Computed values

Calculations on Cd3Zn2S2Te3 in Imm2 with HSE06 hybrid DFT yield a calculated band gap of 1.51 eV. Calculations on the Ca<sub>5</sub>MgS<sub>6</sub> (010) surface in C2/m, no. 12 (film thickness 17.7 Å) with DFT (PBEsol) yield a calculated band gap of 2.14 eV.